First-principles data

Q: What does rev-vdW-DF2//r2SCAN+rVV10 give for the reaction 2 Bi (top layer) → Bi2(g) + a dimer vacancy (desorption of a group V dimer) at the two atoms of one dimer (bare Bi and bare Bi) on clean Si(001)-2×1, strained by +3.0% in its plane, with its top layer of Bi (2.51 nm² cell) (remark: not checked against measurements; for the first to leave a perfect terrace; its electronic state is in doubt)?
A: The ΔE_rxn (separated products) is 4.26 eV.

Task: estimate the optB88-vdW//r2SCAN+rVV10 result for the reaction MoCl5 → MoCl4* + Cl* at a full inhibitor layer of phenol (bound by phenol + OH* → C6H5O* + H2O; 3.6 per nm²), less one molecule per cell, on a-Al2O3 (7.2 OH/nm²) (1.11 nm² cell) (remark: not checked against measurements; from a constrained structure, not a true saddle; one patch of a glass that a learned potential made; the slab has a lower form).
Answer: transition-state level, with the zero of energy at the separated reactants -0.22 eV, ΔE‡ (from the adsorbed state) 1.20 eV and transition-state destabilization by the inhibitor (positive if raised), inhibited minus uninhibited surface at their respective best sites 1.36 eV

Task: estimate the r2SCAN+rVV10//rev-vdW-DF2 result for PF3 adsorbed on Ru(0001) already carrying 5.7 CO adsorbates per square nanometre (1.59 nm² cell) (remark: the same calculation in rev-vdW-DF2 missed its lab check on clean surfaces; the clean surface's cell may differ in width).
Answer: E_ads − E_ads(clean surface), positive if weaker 0.15 eV

Q: What does scalar-relativistic r2SCAN give for a pair of neutral Mg and Zr atoms in vacuum (lowest electronic state found, head-on collision, by centre-of-mass energy) (remark: not checked against measurements)?
A: The distance of closest approach at 300 eV is 0.717 Å, the distance of closest approach at 1000 eV is 0.4978 Å and the distance of closest approach at 3000 eV is 0.3252 Å.

Q: What does HSE06 + Boltzmann transport with a constant relaxation time give for niobium triselenide in P21/m (r2SCAN structure, axes b < a < c) (remark: the same calculation in r2SCAN missed its lab check on Hall coefficients for a constant mean free path; without dispersion, so weakly bound layers or chains may lie too far apart; so anisotropic that a polycrystal's value can lie far from the mean; numerically unsure, as it hardly conducts in one direction)?
A: The 295 K ordinary Hall coeff. (low field, avg. over directions, − for electrons, + for holes) is -33.8 ×10⁻¹⁰ m³/C.

Task: estimate the HSE06 on r2SCAN geometries result for an O atom (bonded to 2 In and 1 Ga; to 3 In and 1 Ga without the defect; 3.79 Å from the defect) at interstitial H (charge +1; as a hydroxyl; nearest metals In at 2.5 Å, In at 2.6 Å, In at 2.8 Å, In at 2.9 Å and In at 2.9 Å) in amorphous phase of In-Ga-Zn-O with 10:1:1 cation stoichiometry (remark: such values missed their lab check; a learned potential made the glass; the structure isn't a minimum in HSE06; includes a lasting rearrangement of the glass).
Answer: ¹⁷O quadrupolar coupling constant C_Q 4.68 MHz

Task: estimate the RPBE + Boltzmann transport result for NaTl-type LiZn in Fd-3m (remark: the same calculation in r2SCAN missed its lab check).
Answer: phonon-limited electrical resistivity at 295 K 8.86 micro-ohm cm, phonon-limited electrical resistivity at 373 K 11.5 micro-ohm cm and phonon-limited electrical resistivity at 673 K 21.3 micro-ohm cm

Q: What does ωB97M-V/C-PCM//B3LYP-D4 give for the aqueous oxidation of the Ge-Ge bond of GeH2(OH)-GeH3 (a cluster model of germanium) by H2O2 (3 further explicit waters, etchant at 1 mol/L, multistep oxidation) (remark: this method missed its lab check; ωB97M-V's barriers for Ge and SiGe are far above those from measured etch rates)?
A: The largest free energy barrier at 25 °C measured from the reactants or any preceding minimum is 151.5 kJ mol⁻¹ and the log₁₀(k_TST/s⁻¹) per bond (25 °C, [etchant] = 1 M) is -13.7.

Q: What does r2SCAN+rVV10 give for the reaction AlMe* → Al* + Me* (further dissociation; following AlMe3 → AlMe2* + Me* and then AlMe2* → AlMe* + Me*; the grafted Al is bonded to four Mo of the surface) on bare Mo(110) surface (1.12 nm² cell) (remark: not checked against measurements)?
A: The activation energy is 0.75 eV.

Task: estimate the PBE0-D3(BJ)/SMD//B3LYP-D4 result for the aqueous cleavage of the Si-O bond of Si(OH)3-OSi(OH)F2 (a cluster model of SiO2) by water (3 further explicit waters, in pure water, associative path) (remark: this method missed its lab check).
Answer: relative Gibbs energy of the pre-reactive complex (25 °C, separated reactants as zero) -7.5 kJ mol⁻¹, G_rel of the intermediate (adduct, 25 °C, separated reactants as reference) 62.0 kJ mol⁻¹ and Gibbs free energy of the product complex relative to the separated reactants at 25 °C 4.6 kJ mol⁻¹

Task: estimate the ωB97X-D3(BJ) result for gaseous SbH2(NEtMe)⁻ (doublet, anion of: (ethylmethylamido)dihydridoantimony) (remark: the ion is at best metastable).
Answer: maximum Hirshfeld spin population (α − β) of one monoatomic hydrogen ligand on the central antimony 0.09 and ethylmethylamido Hirshfeld spin population 0.28

Q: What does RPBE on rescaled r2SCAN geometries give for a free-standing [0001] NW (diameter 1.24 nm) of osmium in P63/mmc (37 atoms per repeat, 300 K, current along the wire) (remark: not checked against measurements; functionals differ widely on its moments; the k-mesh may miscount a channel)?
A: The ballistic conductance G_b with E_F shifted by -0.2 eV is 15.1 G₀, the ballistic conductance G_b with E_F shifted by -0.1 eV is 14.0 G₀, the ballistic conductance G_b with E_F shifted by +0.1 eV is 12.6 G₀ and the ballistic conductance G_b with E_F shifted by +0.2 eV is 13.0 G₀.

Task: estimate the transition-state theory on r2SCAN+rVV10 result for tetrakis(dimethylamido)hafnium adsorbed on a full inhibitor layer of ethanethiol (bound by EtSH → C2H5S* + ½ H2; 6.1 per nm²), less one molecule per cell, on bare Cu(111) (1.48 nm² cell) (remark: not checked against measurements; with estimated vibrations).
Answer: molecular desorption activation energy from the local Arrhenius slope at 250 °C 0.67 eV, log10(ν_des / s⁻¹) for desorption of the intact molecule at 250 °C 19.1, log10(k_des/s⁻¹) for molecular desorption at 150 °C 11.1 and log10(k_des/s⁻¹) for molecular desorption at 250 °C 12.7

Task: estimate the r2SCAN+rVV10 result for one CO molecule in hydrogenated amorphous silicon, with 10% H (modelled as H12Si108) (at one cell's bottleneck, in a ring of 16 Si atoms, centred 1.37 Å from the nearest atom of the undisturbed glass, closest contact C to H 1.89 Å, at the transition state) (remark: a learned potential made the glass; for the intact gas, which may also react with the glass).
Answer: net Bader charge on the molecule -0.13 e, bond distance within the molecule 1.145 Å, maximum displacement d_max of any glass atom 0.86 Å and E_strain (glass) 0.84 eV

Task: estimate the rev-vdW-DF2 result for the Si-terminated IrSi(011) slab with one As atom substituted for Si in its uppermost atomic plane (axes b < a < c) (remark: this method missed its lab check on pure metals; reference state: a whole plane shifted sideways, so it may depend on the slab's size).
Answer: ΔE_seg (this site minus the equivalent site at 4.5 Å depth) -0.90 eV

Task: estimate the LAK with a full core hole on r2SCAN geometries result for an O atom (neighbours Ga at 1.88 Å (which has 4 O), Zn at 2.00 Å (3 O), Zn at 2.10 Å (4 O), In at 2.18 Å (5 O); 2.97 Å from the defect) at an O vacancy (charge +2; the missing O was bonded to 1 In, 1 Ga and 2 Zn; nearest metals Zn at 2.2 Å, In at 2.5 Å, Ga at 2.7 Å, Zn at 3.0 Å and In at 3.5 Å) in a-InGaZnO4 obtained at a quenching rate of 3 K ps⁻¹ (1 eV broadening, energy scale calibrated to ZnO's measured peak) (remark: such values missed their lab check; a learned potential made the glass; includes a lasting rearrangement of the glass).
Answer: energy position of peak 5 of 5 in the O K-edge X-ray absorption near-edge structure 545.5 eV